{"compound": "Ba5Zn3Cd3", "space_group": "P-6m2", "method": "HSEsol+SOC", "remark": "doubtful: it includes the strain energy of another functional's geometry", "mixing energy relative to Ba5Zn6 and Ba5Cd6 in the P-6m2 structure [meV per atom]": -5.449}